DFT results

crystal & symmetry & system & theory & remark & result & experiment \\
\hline
ordered Hf0.5Ti0.5O2 & No. 113 & neutral Ti antisite on the Hf site, 24-atom supercell, elemental reference states & PET-OMAD-S+D3(BJ) (machine-learned potential) & - & ΔEf 1.49 eV & - \\
corundum-type In2O3 & R-3c & (0001) surface, 9.7 Å film & r²SCAN & - & nearest-neighbor distance averaged over all atoms 2.081 Å; distance between the top and bottom atomic planes of the slab 7.532 Å; shortest interatomic contact 1.991 Å & - \\
ordered Sn0.75Ge0.25 & No. 115 & neutral vacancy on the Ge sublattice, biaxial ε∥ = -1.6% on (001), 32 atoms/cell & GGA-PBE & - & DOS within ~0.4 eV of EF 0.314 states/eV per atom & - \\
MoTe2 & - & Sb dopant on a Te site in a sheet, 12.5% Sb-doped & GGA-PBE & doubtful & work function 4.74 eV & - \\
Mg2Cd2ZnTe5 & Cm & - & HSE03 & - & theoretical largest spacing between adjacent energy levels near the Fermi level 1.998 eV; theoretical energy separation between the highest filled and lowest empty states 1.998 eV & - \\
GeSi5(11-20) surface & No. 156 & 5.9-Å-thick slab passivated with hydrogen & WC & - & theoretical lowest direct bandgap 1.441 eV & - \\
In3GaSe4 & Pm & sheet, 2 layers & MACE-MPA-0+D3(BJ) (machine-learned potential) & - & cleavage energy 0.28 J/m² & - \\
AlBr3 & C2/m & sheet, 1 layer & PBE+D4 & - & electron affinity (EA) 3.00 eV & - \\
YInScAlN4(010) surface & No. 8 & 5.3 Å thick & GGA-PBE & - & electron affinity (EA) 3.07 eV & - \\
TaRhTe4 & No. 31 & sheet, 1L nanosheet & PBE+D3(BJ) & - & nearest-neighbor distance averaged over all atoms 2.695 Å; geometric thickness (center to center of the outermost atoms) 4.024 Å; unit cell dimension a 3.723 Å; cell length b 12.47 Å & - \\
La2FeAlO6 & R-3 & - & MACE-MPA-0 (machine-learned potential) & not the ground state & bulk elastic modulus 164 GPa & - \\
ZrHf5C5N & No. 8 & - & GGA-PBE & - & ρ_calc 11.71 g/cm^3; nearest-neighbor distance averaged over all atoms 2.303 Å; unit cell dimension a 17.06 Å; cell length b 3.282 Å; c 5.683 Å; β angle of the conventional unit cell 109.5 degrees & - \\
ordered W0.5Mo0.5Si2(100) surface & No. 12 & 12.1 Å thick & GGA-PBEsol & - & theoretical energy gap 0.00 eV & - \\
B3 AlSb(110) surface & - & 8.7 Å thick & PBE+D3 & - & IP 4.70 eV & ionisation energy = 5.15 eV (single crystal, (110) face, photoelectric threshold) \\
α-quartz GeO2 & P3121 & - & HSE06@PBE & - & theoretical energy gap 4.86 eV & band gap = 6.6 eV (hexagonal, quartz type) \\
tetragonal SrC2 & No. 139 & - & HSE06@PBE & - & theoretical lowest direct bandgap 3.756 eV & - \\
Ga4TeSe2S & P3m1 & neutral Te-on-Se antisite (site 1 of 2), 32-atom cell, from the pure elements & PBE+D3(BJ) & doubtful & ΔEf 0.61 eV & - \\
TiW2(001) surface & No. 12 & 9.0 Å thick & PET-OMat-S (machine-learned potential) & - & γ_surf 2.64 J/m² & - \\
NiMoP2 & No. 194 & neutral Mo antisite on the P site, 32-atom supercell, elemental reference states & PET-MAD-S 1.6 (machine-learned potential) & - & ΔEf 3.27 eV & - \\
ordered Mg0.25Zn0.75O & No. 156 & neutral vacancy on the Zn sublattice (site 1 of 3), 32-atom supercell, elemental reference states & r²SCAN & - & ΔEf 6.08 eV & - \\
InAlO3(11-20) surface & No. 161 & 10.4 Å thick & GGA-PBEsol & - & electron affinity (EA) 4.97 eV & - \\
VPt3 & Pm-3m & W substituting for V, 1 in 8 & r²SCAN & - & DOS within ~0.4 eV of EF 0.794 states/eV per atom; DOS spin polarization near EF 60.83 %; cell spin magnetic moment 11.21 μ_B; largest local spin magnetic moment μ_spin 1.810 μ_B & - \\
ordered Ta0.5Nb0.5Sb(100) surface & No. 44 & 5.5 Å thick & GGA-PBEsol & - & density of states at the Fermi energy 0.911 states/eV per atom & - \\
Ta5NbC6(010) surface & No. 12 & 4.8 Å thick & GGA-PBE & - & nearest-neighbor distance averaged over all atoms 2.182 Å; distance between the top and bottom atomic planes of the slab 3.195 Å; shortest interatomic contact 2.123 Å & - \\